Crystal	Space group	Case	Functional	Result
cubic perovskite CsZnF3	-	compare: structure	DFT (LDA)	LDA equilibrium volume 14.06 Å^3/atom; energy of formation ΔEf (DFT-LDA) -2.715 eV/atom
triclinic SrPbP2Se6	P-1	-	r2SCAN+rVV10	theoretical density 5.23 g/cm3; E_coh per atom 3.61 eV/atom